Calculated properties

* In₂ZrN₂ (P3̄m1, #164): r2SCAN meta-GGA mass density 6.60 g/cm3, cohesive energy (E_coh) 4.71 eV per atom
* Mg₃ZnO₄ (P4/mmm, #123): r2SCAN meta-GGA mass density 4.46 g/cm3, energy relative to competing phases 24 meV/atom, cohesive energy (E_coh) 4.86 eV per atom
* Pt4AgSn5 (Cmcm): r2SCAN meta-GGA mass density 11.82 g/cm3, energy relative to competing phases 40 meV/atom, cohesive energy (E_coh) 4.65 eV per atom, electronic density of states at the Fermi level N(E_F) 0.33 per eV per atom
* Ti₄SiBi₂ (I4/mcm, #140): r2SCAN meta-GGA mass density 7.75 g/cm3, energy relative to competing phases -46 meV/atom, cohesive energy (E_coh) 4.50 eV per atom, electronic density of states at the Fermi level N(E_F) 0.94 per eV per atom
* Pt2SiP6 (P21/c): r2SCAN meta-GGA mass density 7.09 g/cm3, energy relative to competing phases 25 meV/atom, cohesive energy (E_coh) 4.59 eV per atom
* HgBeTe₂ (I4̄2d, #122): r2SCAN+rVV10 mass density 6.97 g/cm3, cohesive energy (E_coh) 2.71 eV per atom
* Li24BeZn7P4 (P3m1): r2SCAN meta-GGA mass density 2.55 g/cm3, energy relative to competing phases 35 meV/atom, cohesive energy (E_coh) 2.22 eV per atom, electronic density of states at the Fermi level N(E_F) 0.14 per eV per atom
* YGaSn₂ (Cmcm, #63): r2SCAN meta-GGA mass density 6.54 g/cm3, energy relative to competing phases 114 meV/atom, cohesive energy (E_coh) 3.77 eV per atom, electronic density of states at the Fermi level N(E_F) 0.44 per eV per atom
* Ir2HgAl3 (P4/nmm): r2SCAN meta-GGA mass density 11.85 g/cm3, energy relative to competing phases 245 meV/atom, cohesive energy (E_coh) 4.79 eV per atom, electronic density of states at the Fermi level N(E_F) 0.42 per eV per atom
* Sr5Tl3H (I4/mcm): r2SCAN meta-GGA mass density 5.73 g/cm3, cohesive energy (E_coh) 2.41 eV per atom
* monoclinic FeAsO4 (P21/c): r2SCAN meta-GGA mass density 4.30 g/cm3, energy relative to competing phases -29 meV/atom, cohesive energy (E_coh) 4.61 eV per atom; vs measured: density = 4.32 g/cm³ (monoclinic, single crystal, specific gravity)
* V3Pd (P4/nmm): r2SCAN meta-GGA mass density 7.77 g/cm3, energy relative to competing phases 6 meV/atom, cohesive energy (E_coh) 4.69 eV per atom, electronic density of states at the Fermi level N(E_F) 0.88 per eV per atom
* Sc2Hf3 (Cmcm): GGA-PBEsol mass density 9.35 g/cm3, energy relative to competing phases 1 meV/atom, electronic density of states at the Fermi level N(E_F) 1.01 per eV per atom
* Ti₂Mo₂GeC₃ (P6₃/mmc, #194): r2SCAN meta-GGA mass density 7.16 g/cm3, cohesive energy (E_coh) 6.48 eV per atom, electronic density of states at the Fermi level N(E_F) 0.443 per eV per atom
* Li4Mg2Mn2Sc3AlO12 (P2): r2SCAN+U mass density 3.85 g/cm3, energy relative to competing phases 53 meV/atom
* AlZr4N3 (P63/mmc): r2SCAN meta-GGA mass density 6.34 g/cm3, energy relative to competing phases 22 meV/atom, cohesive energy (E_coh) 6.67 eV per atom, electronic density of states at the Fermi level N(E_F) 0.24 per eV per atom
* Pt₃Zn₇ (Imm2, #44): r2SCAN meta-GGA mass density 9.89 g/cm3, energy relative to competing phases 89 meV/atom, cohesive energy (E_coh) 3.13 eV per atom, electronic density of states at the Fermi level N(E_F) 0.14 per eV per atom
* GaS₂ (P1̄, #2): r2SCAN+rVV10 mass density 3.34 g/cm3, energy relative to competing phases 118 meV/atom, cohesive energy (E_coh) 3.62 eV per atom
* hexagonal HfB₂: r2SCAN meta-GGA mass density 11.21 g/cm3, energy relative to competing phases -271 meV/atom, cohesive energy (E_coh) 7.32 eV per atom, electronic density of states at the Fermi level N(E_F) 0.09 per eV per atom; vs measured: density = 11.19 g/cm³ (hexagonal, theoretical density), cohesive energy = 494 kcal/mol (derived from the formation enthalpy)
* SeS2 (C2): r2SCAN+rVV10 mass density 3.12 g/cm3, energy relative to competing phases 49 meV/atom, cohesive energy (E_coh) 2.90 eV per atom
* BaW₂₈Al₆Ge₂B₃₂ (Cmmm, #65): r2SCAN meta-GGA mass density 12.71 g/cm3, cohesive energy (E_coh) 6.88 eV per atom, electronic density of states at the Fermi level N(E_F) 0.29 per eV per atom
* UZr7B16 (P6/mmm): r2SCAN meta-GGA mass density 6.87 g/cm3, energy relative to competing phases 57 meV/atom, cohesive energy (E_coh) 6.96 eV per atom, electronic density of states at the Fermi level N(E_F) 0.16 per eV per atom
* LiTl₂In₃F₁₂ (R3̄m, #166): r2SCAN meta-GGA mass density 5.13 g/cm3, energy relative to competing phases 64 meV/atom, cohesive energy (E_coh) 3.93 eV per atom
* KP₄N₇ (Pnma, #62): r2SCAN meta-GGA mass density 3.07 g/cm3, energy relative to competing phases -33 meV/atom, cohesive energy (E_coh) 4.64 eV per atom